Computed values

gaseous SiH3(iPr-amd) (iPr-amd: N,N'-diisopropylacetamidinato) was studied in PBE0-D3(BJ), where its minimum Si-H distance from the central atom to a ligand equals 1.481 Å, its maximum centre–ligand Si–H bond distance equals 1.497 Å, its minimum Si-N distance from the central atom to a ligand equals 1.771 Å, its maximum centre–ligand Si–N bond distance equals 2.461 Å, its q_IAO of the central Si equals 0.76 e and its q(Si) of the central atom from Bader analysis equals 2.82 e.
Within ωB97X-D3(BJ), gaseous SiH2(PMe3)⁻ (doublet, in loosely held pieces, anion of: dihydrido(trimethylphosphine)silicon) (remark: the ion is at best metastable) is found to have a shortest Si–H distance of 1.544 Å and an interatomic distance d(Si-P) of 4.670 Å.
gaseous SiH3(Me-amd)⁻ (doublet, anion of: (N,N'-dimethylacetamidinato)silane) was studied in ωB97X-D3(BJ) (remark: the ion is at best metastable), where its distance from the Si centre to the nearest ligand H atom equals 1.520 Å, its longest Si–H distance from the central atom to a ligand equals 1.562 Å, its distance from the Si centre to the nearest ligand N atom equals 1.803 Å, its longest Si–N distance from the central atom to a ligand equals 1.922 Å, its θ_min(H–Si–H) equals 94 deg and its largest hydrogen–silicon–hydrogen bond angle equals 108 deg.
gaseous SiH3(dmp) (name: (3-dimethylaminopropyl)silane) was studied in ωB97X-D3(BJ), where its distance from the Si centre to the nearest ligand H atom equals 1.487 Å, its longest Si–H distance from the central atom to a ligand equals 1.501 Å, its distance from central Si to ligand C equals 1.888 Å, its interatomic distance d(Si-N) equals 2.752 Å, its θ_min(C–Si–H) equals 104 deg and its widest angle at silicon between Si–C and Si–H bonds equals 115 deg.
gaseous SiH3(SMe)⁻ (doublet, in loosely held pieces, anion of: (methanethiolato)silane) was studied in ωB97X-D3(BJ) (remark: the ion is at best metastable), where its shortest Si–H distance equals 1.510 Å and its interatomic distance d(Si-S) equals 2.040 Å.
gaseous SiH2(OEt) (name: ethoxodihydridosilicon) was studied in ωB97X-D3(BJ), where its distance from the Si centre to the nearest ligand H atom equals 1.487 Å, its longest Si–H distance from the central atom to a ligand equals 1.497 Å, its interatomic distance d(Si-O) equals 1.647 Å, its hydrogen–silicon–hydrogen angle equals 111 deg, its θ_min(H–Si–O) equals 106 deg and its widest angle at silicon between Si–H and Si–O bonds equals 110 deg.
Within ωB97X-D3(BJ), gaseous SiH3(OH)⁺ (doublet, cation of: silanol) is found to have a distance from the Si centre to the nearest ligand H atom of 1.457 Å, a longest Si–H distance from the central atom to a ligand of 1.579 Å, an interatomic distance d(Si-O) of 1.578 Å, a θ_min(H–Si–H) of 64 deg, a largest hydrogen–silicon–hydrogen bond angle of 118 deg and a θ_min(H–Si–O) of 115 deg.